Calculated properties

crystal & symmetry & case & theory & remark & result \\
\hline
bare (110) face of RuAl & - & O atom (in C2CoNO3; bonded to C, and to Ru of the surface) of reacted Co(CO)3(NO) (split into C2CoNO3 (on Al and Ru) and CO (on Ru)), coverage 1.00 per nm² & RPBE ΔSCF on r2SCAN+rVV10 geometries & not checked against measurements; other products may be lower & chemical shift of the oxygen 1s binding energy relative to oxygen bonded to carbon in Co(CO)$_3$(NO) vapour, corrected by adding the work function of the adsorbate-free surface -4.38 eV \\
CCCCC(a) → CCC(a) + C2(a) at the Si-terminated NiSi$_2$(111) surface & - & - & RPBE//rev-vdW-DF2 & the surface itself rearranges & E$_a$ from the adsorbed reactant 1.13 eV \\
gaseous VOF2 & - & name: difluorooxovanadium & ωB97M-V//ωB97X-D3(BJ) & not checked against measurements & adiabatic ionisation potential (AIP) 10.50 eV; VEA 1.79 eV; electron affinity E(optimized neutral) − E(optimized anion) 2.28 eV; vertical photodetachment energy of the anion 2.77 eV \\
initially bare a-InGaZnO$_4$ after replacement of 7.7 O/nm² with Cl (2 Cl per O replaced) & - & 1.16 nm² cell & r2SCAN+rVV10 & a rebuilt layer, which a real surface needn't reach; one patch of a glass that a learned potential made & average Bader charge before modification on lifted surface In bonded to 4 added Cl 1.84 e; Bader charge after modification (mean), lifted surface In bonded to 4 added Cl 1.66 e \\
reaction Ir(acac)3* → Ir(acac)2* + acac* on Ir(111) precovered with 1.2 acac per nm² & - & 1.61 nm² cell, acac: acetylacetonate & r2SCAN+rVV10//rev-vdW-DF2 & the same calculation in rev-vdW-DF2 missed its lab check on clean surfaces' barriers; the barrier may be far too high, as the path may not begin at the reactant's lowest pose; DFT didn't follow the whole path & E$_a$ from the adsorbed reactant 1.37 eV \\
gas-phase reaction CH3C(CH2)NH2 → CH2C(CH2)NH2 + H & - & - & a collision-limit estimate on CCSD(T)//PBE0-D3(BJ) with Lindemann falloff & not checked against measurements; the program warned about an electronic state & upper-limit log10 k (k in s⁻¹) at 300 °C with 100 Pa of N$_2$ as bath gas -18.7 \\
Mg/Ta co-substituted wurtzite GaN with cation-site fractions of 25% Mg and 12.5% Ta & - & stress-free, one quasi-random Ga30Mg12Ta6N48 cell & r²SCAN & not checked against measurements & a-axis lattice constant 3.266 angstrom; c-axis length 5.232 angstrom \\
H$_2$O adsorbed on Ru(0001) precovered with 1 ML H in fcc hollows & - & coverage 0.99 per nm², intact & r2SCAN+rVV10 & not checked against measurements & adsorption energy, negative when adsorption is favourable -0.18 eV \\
gaseous IrF3(NH2) & - & name: amidotrifluoroiridium & r2SCAN-D4//ωB97X-D3(BJ) & not checked against measurements & vertical IP 10.07 eV; VEA 2.60 eV; electron affinity E(optimized neutral) − E(optimized anion) 2.92 eV; vertical photodetachment energy of the anion 3.16 eV \\
Mo$_2$N & I4$_1$/amd, No. 141 & freestanding 0.59-nm-diameter nanowire oriented along the [001] direction, 18 atoms per repeat, as Mo12N6 & r²SCAN & this method missed its lab check on elements' work functions; counted from a Fermi level inside its gap & electron work function 3.65 eV \\
CH3CHOH adsorbed on W(110) & - & - & rev-vdW-DF2 & - & net charge of the adsorbed species by Bader analysis -0.51 e; work function change upon adsorption at one adsorbate per 1.14 nm² -0.62 eV; upper end of the adsorbate's harmonic vibrational spectrum 3533 cm⁻¹ \\
amorphous HfO2 with 6.7 OH per nm² & - & reaction O-H* + Hf(NMe2)4 → O-Hf(NMe2)3* + HNMe2 (Hf(NMe2)4 = tetrakis(dimethylamido)hafnium) at a full inhibitor layer of aniline (bound by aniline + OH* → C6H6N* + H2O; 4.2 per nm²), less one molecule per cell,, 1.19 nm² cell & HSE06-D3(BJ)//r2SCAN+rVV10 & not checked against measurements; a surface atom is drawn up, over an unknown barrier; one patch of a glass that a learned potential made & final-state energy with products adsorbed, relative to reactants at infinite separation -0.66 eV; overall reaction energy, separated reactants to separated products -0.18 eV \\
gaseous Ru(allyl)(cod) & - & name: (allyl)(1,5-cyclooctadiene)ruthenium & ωB97X-D3(BJ) & - & zero point energy (ZPE) 6.931 eV \\
free pair of neutral lanthanum and mercury atoms & - & lowest electronic state found, relative to the separate atoms & scalar-relativistic MP2 & not checked against measurements & pair interaction energy at an interatomic distance of 2.8 Å -0.046 eV; pair interaction energy at an interatomic distance of 3 Å -0.149 eV \\
BF3 adsorbed on bare TiN(111), ending in Ti & - & coverage 1.08 per nm², intact & r2SCAN+rVV10 & this method missed its lab check; the slab's magnetism is unchecked; the slab's magnetism is probably much exaggerated & adsorption energy, negative when adsorption is favourable -1.81 eV \\
Hf$_{0.5}$Zr$_{0.5}$O$_2$:La (Pca2₁, 12.5% cation-site substitution, 3.12% of O sites vacant for charge balance) & - & (111) film at 0% biaxial strain, one quasi-random Hf14Zr14La4O62 cell & r2SCAN+rVV10 & - & Q$_{Bader}$(La), mean 2.15 e; Q$_{Bader}$(Hf), mean 2.73 e; Q$_{Bader}$(Zr), mean 2.67 e; Q$_{Bader}$(O), mean -1.36 e \\